Simulation summary

Within DFT (PBE), zinc blende CdS (F-43m) is found to have a hole effective mass (harmonic mean over directions) of 0.288 m₀, a shear modulus (VRH average) of 17.40 GPa, a VRH-averaged elastic modulus E of 47.12 GPa, a c11 of 66.81 GPa, a c12 of 47.46 GPa and a c44 of 25.75 GPa. In the lab, CdS (P63mc) shows a hole mass of 0.8 m_e (300 K) and a Young's modulus of 45 GPa. In the lab, CdS (hexagonal, P63mc) shows a shear modulus of 15 GPa (293 K, polycrystal average from single-crystal data).
Within DFT (PBE), orthorhombic CoNiCu2 (Pmm2) is found to have an electronic density of states near the Fermi level (within about 0.4 eV) of 0.947 states/eV per atom, a degree of spin polarisation around E_F of -48.36 % and a maximum local spin moment of 1.674 Bohr magnetons.
Within MACE-MPA-0 (machine-learned potential), a V_O^0 center in tetragonal CsOs2O6 (I4_1/amd) (36-atom cell, from the pure elements) is found to have a formation energy of 3.18 eV.
S substituting for I in a sheet of ZnI2 (1 in 24) was studied in HSE06 hybrid DFT, where its ionization potential (IP) equals 6.73 eV.
An In_Zn center (site 2 of 2) in 4H-ZnS (6.25% In) was studied in RPBE (remark: doubtful: the moment doesn't fit the electron count, so bands are partly filled on this k-mesh), where its net spin magnetic moment per cell equals 0.667 Bohr magnetons and its maximum local spin moment equals 0.225 Bohr magnetons.
Within DFT (PBE), an Al_W^0 center in tetragonal WMoCuAl5 (P4/mmm) (32-atom cell, from the pure elements) is found to have a formation energy of 1.47 eV.
CuAu-I ordered InGaAs2 (P-4m2) was studied in DFT (PBE), where its cell length a equals 4.216 angstrom and its c-axis length equals 5.993 angstrom.
Within DFT (PBEsol), a (11-20)-oriented surface of hexagonal TaC (P6_3/mmc) (5.6 Å film) is found to have a work function of 4.13 eV. In the lab, TaC (Fm-3m) shows a work function of 3.7 eV (vacuum work function).
Within RPBE+D3, a (11-20)-oriented surface of rhombohedral K4BePAs (R3m) (8.5 Å film) is found to have a conduction band minimum below the vacuum level of 2.40 eV.
A V_O^0 center (next to 5 Mg and 1 Zn) in monoclinic Mg4ZnO5 (C2/m) (30-atom cell, from the pure elements) was studied in r2SCAN meta-GGA, where its formation energy equals 6.67 eV.
Within WC, a V_Cd^0 center (next to 3 S and 1 Se) in trigonal Cd3S2Se (P3m1) (24-atom cell) (remark: doubtful: the moment doesn't fit the electron count, so bands are partly filled on this k-mesh) is found to have a net spin magnetic moment per cell of 0.546 Bohr magnetons and a maximum local spin moment of 0.060 Bohr magnetons.
A Si_Ge^0 center (6-fold site) in rhombohedral Ge4SnSiN8 (R3m) (28-atom cell, from the pure elements) was studied in DFT (PBE), where its formation energy equals -2.08 eV.
A (010)-oriented surface of orthorhombic Nb2AsP (Imm2) (3.4 Å film) was studied in DFT (PBE) (remark: doubtful: it includes the strain energy of another functional's geometry), where its surface energy per unit area equals 1.84 J/m².
zinc blende SiGe was studied in PW91, where its computed min. direct gap equals 1.248 eV.
A (11-20)-oriented surface of rhombohedral In2GaAlN4 (R3m) (8.3 Å film) was studied in DFT (PBEsol), where its surface energy per unit area equals 1.46 J/m².
Within DFT (PBE), rhombohedral Co3PtSi4 (R3) is found to have a cell length a of 6.413 angstrom, a c-axis length of 7.959 angstrom, a density of 8.508 g cm⁻³, a nearest-neighbor distance averaged over all atoms of 2.364 angstrom and an average nearest-neighbor distance around Pt (CN = 13) of 2.638 angstrom.
orthorhombic CSi2 (Imm2) was studied in RPBE, where its electronic density of states near the Fermi level (within about 0.2 eV) equals 0.137 states/eV per atom.
A V_Sb^0 center (site 3 of 4) in triclinic InGa5As2Sb4 (P1) (24-atom cell, from the pure elements) was studied in DFT (PBE) (remark: doubtful), where its formation energy equals 1.82 eV.
Within DFT (PBEsol), orthorhombic In4AlB3Sb4As4 (Imm2) (remark: doubtful: it includes the strain energy of another functional's geometry) is found to have an enthalpy of formation of 0.23 eV atom⁻¹.
Within HSE06@PBE, a (001)-oriented surface of orthorhombic BaSiN2 (Cmce) (11.5 Å film) is found to have an ionization potential (IP) of 3.97 eV.
Within HSE06@PBE, a Ge_Zn^0 center (site 2 of 2) in rhombohedral Zn2SnGeO6 (R3) (40-atom cell) is found to have a computed largest energy gap near the Fermi level of 2.107 eV and a computed energy separation between the highest filled and lowest empty states of 0.892 eV.
A V_S^0 center (next to 3 Ta) in trigonal TaMoS2Se2 (P3m1) (24-atom cell, from the pure elements) was studied in MACE-MPA-0 (machine-learned potential) (remark: doubtful: it includes the strain energy of another functional's geometry), where its formation energy equals 2.69 eV.
Within DFT-LDA, a V_Ga^0 center (site 2 of 2) in monoclinic In3Ga2AlN6 (Cm) (36-atom cell, from the pure elements) (remark: doubtful: it includes the strain energy of another functional's geometry) is found to have a formation energy of 7.54 eV.
The (10-10) surface of wurtzite InSb (P63mc) (4.0 Å film) was studied in r2SCAN meta-GGA, where its conduction band minimum below the vacuum level equals 3.63 eV. In the lab, InSb (phase not stated) shows an electron affinity of 4.59 eV (77 K).